Simulation summary

* CuGa₂ (#225): r²SCAN electrons per atom (filled shells, Cu 3d) 9.6, band centre from the Fermi level (filled shells, Cu 3d) -4.03 eV, electrons per atom (filled shells, Ga 4s) 1.2, band centre from the Fermi level (filled shells, Ga 4s) -6.47 eV, electrons per atom (filled shells, Ga 4p) 2.2, band centre from the Fermi level (filled shells, Ga 4p) -3.84 eV